We ran DFT (r2SCAN) on a titanium dopant on a copper site (TiCu) in CuAl2 [I4/mcm] (remark: not checked against measurements) and found that its solution energy (against bulk Ti and bulk Cu) is 1.36 eV. When the reaction Si-CH3 + H2O → Si-OH + CH4 of one molecule with one Si-CH3 bond in organosilicate glass (SiCOH) with one methyl group to three Si (modelled as Si30C10O55H30) (at one 1.83 Å bond picked for a low transition state, with the attacked Si bonded to 3 O and 1 C, and the leaving C to 3 H and 1 Si at angles of 110°, 111° and 112° to the bond) is calculated with PBE0-D3(BJ) on r2SCAN+rVV10 geometries (remark: the glass is a bond-switching model), the calculated gap of the cell at Γ (before the molecule comes) is 8.00 eV, the calculated gap of the cell at Γ (with the molecule beside it, before it reacts) is 7.61 eV, the calculated gap of the cell at Γ (at the transition state) is 6.94 eV and the calculated gap of the cell at Γ (in the product) is 8.05 eV. We ran transition-state theory on ωB97M-V//r2SCAN+rVV10 on butylphosphonic acid adsorbed on hydroxylated m-ZrO2(-111), bridging OH coverage 4.5 nm⁻² (supercell area of 1.33 nm²) (remark: not checked against measurements; includes a rearrangement of the surface) and found that its Arrhenius activation energy of molecular desorption (250 °C) is 2.43 eV, its log10 of the rate constant of molecular desorption in s⁻¹ (150 °C) is -8.5, its log10 of the rate constant of molecular desorption in s⁻¹ (250 °C) is -3.0, its log10 of the rate constant of molecular desorption in s⁻¹ (350 °C) is 0.8 and its log10 of the rate constant of molecular desorption in s⁻¹ (450 °C) is 3.5. When Si-N hydrolysis in Si(NH2)3-N(SiH3)2 (SiN cluster model, aqueous, F⁻-assisted) (3 additional explicit H₂O, etchant at 1 mol L⁻¹, associative reaction path) is calculated with B3LYP-D4/C-PCM (remark: this method missed its lab check; ωB97M-V's Si-N barriers are far below those from measured etch rates), the Gibbs energy rise at 25 °C (between the two points that set ωB97M-V's barrier) is 100.1 kJ/mol. When PF2/Ir(111) is calculated with RPBE//rev-vdW-DF2 (remark: the same calculation in rev-vdW-DF2 missed its lab check), the formation energy (against HF(g), PH3(g) and H2(g)) is -2.17 eV. We ran TASK on r2SCAN+rVV10 geometries on a wurtzite Al0.67Sc0.33N(0001) thin-film capacitor with its top and bottom Al(111) electrodes shorted together (8 cation planes thick, ordered alloy with zigzag chains of the rarer cation, fcc Al strained to fit the film, abrupt single-domain model, with 1/3 N removed and 1/3 O added for each outermost cation at its top interface) (remark: not checked against measurements; an electrode reconstructed) and found that its difference between the polarities in the two interfaces' mean electron barrier (polarized up minus down) is -0.35 eV. When the fragmentation of adsorbed Ti(C2H5)I3 into TiI3 and C2H5 adspecies on Al-terminated Al3Ti(110) is calculated with r2SCAN+rVV10//rev-vdW-DF2 (remark: this method puts whole depositions too far uphill; may include the slab's own magnetism), the reaction energy (each species adsorbed separately) is 0.13 eV. We ran DFT-PBEsol on Ga-substituted wurtzite ZnO (cation-site fraction 4.17%) with compensating cation vacancies (cation-site fraction 2.08%) (cell and ions relaxed to zero stress, single Zn45Ga2O48 SQS cell) (remark: not checked against measurements) and found that its electromechanical coupling kt² is 6.7 %. We ran DFT (r2SCAN) on H_i in a-In-Ga-Zn-O (In:Ga:Zn = 1:1:4) (site average, O bonded to 2×Ga + 2×Zn) (remark: a learned potential made the glass; not checked against measurements) and found that its energy relative to the average O site (charge +1) is 0.51 eV. When an O atom (neighbours Ga at 1.90 Å (which has 5 O), In at 2.20 Å (5 O), In at 2.23 Å (6 O), In at 2.34 Å (5 O); 3.64 Å from the defect) at an O vacancy holding one H (charge -1; as H on metal; the missing O was bonded to 1 In and 2 Ga; nearest metals Ga at 1.9 Å, Ga at 2.0 Å, In at 2.2 Å, In at 3.1 Å and Ga at 3.2 Å) in amorphous oxide of In and Ga in the atomic ratio 1:1 is calculated with DFT (r2SCAN) (remark: such values missed their lab check; a learned potential made the glass; it may ionize in a larger cell; metals trap two of the electrons, and in HSE06 such forms are almost never as stable as charge +1; the sign means little, as η is near 1), the quadrupole coupling C_Q of ¹⁷O is 1.55 MHz and the field-gradient asymmetry η is 0.96. We ran r2SCAN+rVV10 on the reaction O-H* + SiMe2(NMe2)2 → O-SiMe2(NMe2)* + HNMe2 (SiMe2(NMe2)2 = bis(dimethylamino)dimethylsilane) on beta-Si3N4 (0001) with 6.0 OH and 6.0 NH groups per nm² (supercell area of 1.50 nm²) (remark: the slab has a lower form) and found that its Bader charge of the reacting O atom at the transition state is -1.68 e, its Bader charge of the reacting H atom at the transition state is 0.38 e, its Bader charge of the reacting Si atom at the transition state is 3.06 e and its Bader charge of the reacting N atom at the transition state is -1.13 e. When the gas-phase reaction TeEt2 + HF → TeEtF + C2H6 is calculated with transition-state theory on CCSD(T)//PBE0-D3(BJ) (remark: not checked against measurements; the barrier from the reactants' complex may be much higher), the log10 of the rate per molecule in s⁻¹ under 100 Pa of the co-reactant (200 °C) is -22.2, the log10 of the rate per molecule in s⁻¹ under 100 Pa of the co-reactant (300 °C) is -17.8 and the log10 of the rate per molecule in s⁻¹ under 100 Pa of the co-reactant (400 °C) is -14.7. We ran r2SCAN-D4//ωB97X-D3(BJ) on the gas-phase dissociative ionization e⁻ + SnMe3(tBu) → SnMe2(tBu) + CH3⁺ + 2 e⁻ (remark: not checked against measurements) and found that its thermochemical threshold energy at 0 K is 12.81 eV. When C6H6 adsorbed on Mo(321) is calculated with rev-vdW-DF2, the zero-point energy change on adsorption is -0.11 eV, the net Bader charge on the adsorbate is -1.07 e, the work function change on adsorption (one adsorbate per 1.11 nm²) is -0.51 eV and the highest harmonic wavenumber of the adsorbate is 3071 cm-1. When SiN(C(CH3)(NCH(CH3)2))(CH(CH3)2) bound to the (0001) facet of Co is calculated with optB88-vdW//rev-vdW-DF2 (remark: the same calculation in rev-vdW-DF2 missed its lab check), the formation energy (against CH4(g), NH3(g), SiH4(g) and H2(g)) is 4.54 eV. We ran HSE06 on r2SCAN+rVV10 geometries on polar orthorhombic (Pca21) Hf0.5Zr0.5O2 with Ca on 3.12% of the cation sites and compensating vacancies on 1.56% of the O sites ((111) film with ε_xx = ε_yy = -1% in the film plane, one Zr16Hf15CaO63 SQS supercell, homogeneous reversal via space group Pbcm, O atoms traversing the cation planes) (remark: not checked against measurements) and found that its switching barrier is 175.6 meV per formula unit. We ran ωB97M-V//ωB97X-D3(BJ) on the gas-phase dissociation Ru(allyl)I(CO)3⁺ → Ru(allyl)(CO)3⁺ + I (remark: not checked against measurements) and found that its dissociation energy at 0 K is 1.10 eV. We ran B3LYP-D4/C-PCM with no outer waters on aqueous [MoO2Cl(OH)(H2O)2] (distorted octahedral, singlet) and found that its bond length from Mo to Cl is 2.412 Å, its bond length from Mo to oxo is 1.699 Å, its bond length from Mo to hydroxide is 1.910 Å, its shortest bond length from Mo to water is 2.341 Å and its longest bond length from Mo to water is 2.375 Å. We ran DFT (r2SCAN) on a Zn atom (bonded to 4 O; 2.64 Å from the defect) at interstitial H (charge -1; as a hydroxyl; nearest metals Zn at 2.6 Å, Zn at 2.7 Å, In at 2.7 Å, In at 2.9 Å and Zn at 3.4 Å) in glassy InGaZnO4 (remark: such values missed their lab check; a learned potential made the glass; it may ionize in a larger cell; metals trap two of the electrons, and in HSE06 such forms are almost never as stable as charge +1) and found that its quadrupole coupling C_Q of ⁶⁷Zn is -19.4 MHz and its field-gradient asymmetry η is 0.84. When La3B2N4 [Immm] (r2SCAN-optimized geometry with lattice parameters a < b < c) is calculated with r2SCAN with spin–orbit coupling + Boltzmann transport with a constant relaxation time (remark: the same calculation in r2SCAN missed its lab check on Hall coefficients for a constant mean free path; a component's sign depends on the scattering that is assumed; so anisotropic that a polycrystal's value can lie far from the mean), the ordinary weak-field Hall coefficient at 295 K (negative if electron-like) (field along a) is -16.6 ×10⁻¹⁰ m³/C, the ordinary weak-field Hall coefficient at 295 K (negative if electron-like) (field along b) is 7.51 ×10⁻¹⁰ m³/C, the ordinary weak-field Hall coefficient at 295 K (negative if electron-like) (field along c) is -2.22 ×10⁻¹⁰ m³/C and the ordinary weak-field Hall coefficient at 295 K (negative if electron-like) (averaged over directions) is -3.79 ×10⁻¹⁰ m³/C. When the gas-phase dissociation NEtMe2⁺ → CH3N(CH2)CH2CH3 + H⁺ (parent molecule: ethyldimethylamine) is calculated with ωB97M-V//ωB97X-D3(BJ) (remark: not checked against measurements), the dissociation energy at 0 K is 9.72 eV. When a substrate-free Hf0.5Zr0.5O2 film with a thickness of 2 cation layers, cut parallel to the (001) plane of the polar Pca21 crystal (P ∥ c, alternating Hf/Zr planes, 2 H2O(ads)/26 Å² on each face) is calculated with r2SCAN+rVV10 (remark: not checked against measurements; includes the effect of the field from its faces' net charge; it may have no barrier to the lower form; only metastable), the excess stress per face along the cell's 5.04 Å edge (positive if tensile) is -1.56 N/m, the excess stress per face perpendicular to the cell's 5.04 Å edge (positive if tensile) is 0.87 N/m and the magnitude of the shear excess stress per face along the cell's 5.04 Å edge is 0.19 N/m. When one impact of a neutral 25 eV Ar atom on amorphous SiO2 with a free OH surface concentration of 1.4 × 10¹⁴ cm⁻² (normally incident, aimed 0.34 Å from O at depth 0.6 Å and 1.46 Å from Si at depth 1.2 Å, substrate temperature 0 K, depths relative to the highest substrate atom, negative above it) is calculated with r2SCAN molecular dynamics (remark: the total energy wasn't well conserved; one trajectory, not a mean; a learned potential made the glass), the kinetic energy of the slab (at 1.2 fs) is 0.00 eV, the kinetic energy of the slab (at 7.1 fs) is 0.00 eV, the kinetic energy of the slab (at 13.1 fs) is 0.09 eV, the kinetic energy of the slab (at 19.8 fs) is 3.45 eV, the kinetic energy of the slab (at 21.3 fs) is 5.62 eV and the kinetic energy of the slab (at 32 fs) is 11.48 eV. We ran rev-vdW-DF2 on Ni(Me-amd) adsorbed on Al/Ni-terminated NiAl(110) precovered with 4.3 CN per nm² (0.94 nm² cell, Me-amd: N,N'-dimethylacetamidinate) (remark: this method missed its lab check on clean surfaces; the surface itself rearranges; the search may have missed a lower arrangement of the layer) and found that its formation energy (against Ni(s), CH4(g), NH3(g) and H2(g)) is 3.31 eV and its change in adsorption energy from the clean surface (positive if weaker) is -0.61 eV. When the gas-phase reaction Al(C2H5)2F → Al(C2H5)2 + F is calculated with r2SCAN-D4//PBE0-D3(BJ) (remark: not checked against measurements), the reaction enthalpy at 298 K is 654.8 kJ/mol. We ran scalar-relativistic LDA on the B + W system (two neutral atoms in free space) (spin treatment: unrestricted, state: lowest found) (remark: unlike r2SCAN's) and found that its net number of unpaired spins (1.2 Å apart) is 1. When gaseous GeH2(CO) (name: carbonyldihydridogermanium) is calculated with ωB97X-D3(BJ), the Hirshfeld charge on the Ge atom is 0.04 e, the Hirshfeld charge on each H atom is -0.08 e and the Hirshfeld charge on the carbonyl ligand is 0.12 e. We ran r2SCAN+rVV10 on single Cr atom on freestanding pristine monolayer 1T-HfS2 (remark: this method missed its lab check) and found that its binding energy (at its deepest site, against the free atom, positive if bound) is 2.39 eV and its energy relative to bulk Cr (at its deepest site) is 1.35 eV. We ran DFT (r2SCAN) on the WC-type WC (40-43) twin boundary and found that its radius of the largest interstitial hole, to the nearest nucleus is 2.09 Å. We ran ωB97X-D3(BJ) on gaseous NbF2Cl⁻ (quartet, anion of: chlorodifluoroniobium) (remark: a ground state's spin is unsure) and found that its Nb-F distance (center to ligand) is 1.972 Å, its Nb-Cl distance is 2.431 Å, its Cl-Nb-F angle is 122 degrees and its F-Nb-F angle is 115 degrees. When a 5-layer stack of BN in Ab Bc Cb Bc Ab stacking (stacking sequence read from the bottom up, capital letters denote anions) is calculated with HSE06 on r2SCAN+rVV10 geometries (remark: not checked against measurements), the valence band maximum relative to the vacuum above (at K) is -6.623 eV, the share of the valence band maximum on layer 1 from the bottom is 50 %, the share of the valence band maximum on layer 2 from the bottom is 0.00 %, the share of the valence band maximum on layer 3 from the bottom is 0.00 %, the share of the valence band maximum on layer 4 from the bottom is 0.00 % and the share of the valence band maximum on layer 5 from the bottom is 50 %. We ran DFT-PBEsol on Zr-substituted wurtzite Al0.75Sc0.25N (cation-site fraction 6.25%) with compensating cation vacancies (cation-site fraction 2.08%) ((0001) film, +3% epitaxial strain, one Al32Sc12Zr3N48 SQS supercell) (remark: the same calculation in r2SCAN+rVV10 missed its lab check) and found that its optical permittivity perpendicular to c is 5.58 and its optical permittivity along c is 6.08.